DFT results

[r2SCAN+U] K₂SrNi(NO₂)₆ (Fm-3): mean Bader effective charge QB of K = 0.92 e, mean Bader effective charge QB of Sr = 1.67 e, mean Bader effective charge QB of Ni = 1.21 e, mean Bader effective charge QB of N = 0.45 e, mean Bader effective charge QB of O = -0.62 e
[DFT-r2SCAN] La₅Rh₂O₁₂ (C2/m): mean Bader effective charge QB of La = 2.16 e, mean Bader effective charge QB of Rh = 1.70 e, mean Bader effective charge QB of O = -1.18 e